rhombohedral Ca3Ni7Si2 (calcium nickel silicide) (space group R-3m, rhombohedral) by r²SCAN => B0 108 GPa
triclinic C20H34N6NiO4 (space group P-1, triclinic) by r2SCAN+rVV10 => B0 16 GPa
monoclinic Y4GeSb2Se (space group P2/m, monoclinic) by r2SCAN+rVV10 => B0 70 GPa
Rh4PtZn5 (space group P4/mmm) by r²SCAN => B0 198 GPa
cubic Mn-Fe-Ni-Al compound MnFeNiAl (space group F-43m, cubic) by r²SCAN => B0 168 GPa
tetragonal Ca-Zn-In compound Ca3Zn2In (space group P4/mmm, tetragonal) by r²SCAN => B0 37 GPa
ReMnSr2O6 double perovskite by r2SCAN+U => B0 137 GPa
monoclinic NdMoReO8 (neodymium molybdenum rhenium oxide) (space group P21/c, monoclinic) by r²SCAN => B0 26 GPa
Cu3(PF6)F6 (space group Im-3m) by r²SCAN => B0 88 GPa
Ta2V3Sn (space group P63/mmc) by r²SCAN => B0 186 GPa
monoclinic KH3Se2O6 (space group P21/c, monoclinic) by r2SCAN+rVV10 => B0 22 GPa
β-LiUO6As by r²SCAN => B0 49 GPa